Computed values

[HSE06 ΔSCF on r2SCAN+rVV10 geometries] clean (0001) face of Al2O3 in the alpha phase, surface Al atom (bonded to 3 O, and to Cl of the adsorbate; 0.7 Å above the adsorbate-free surface's top heavy atom; one of 2 alike) beside reacted BCl3 (split into BCl2 (on Al and O) and Cl (on Al)), coverage 0.73 per nm² (remark: its lab check passed, but had no case like this; other products may be lower): binding energy offset of the aluminum 2p3/2 photoemission peak from the substrate's own peak = 0.02 eV